{"compound": "Ba2 H1 Na1 Pb1", "space_group": "P4/mmm, tetragonal", "method": "r2SCAN", "ρ [g/cm3]": 5.38, "formation energy ΔE_cp relative to the most competing phases [meV per atom]": 27, "crystal binding energy relative to isolated atoms [eV atom⁻¹]": 2.62, "Fermi-level density of states [per eV per atom]": 0.28}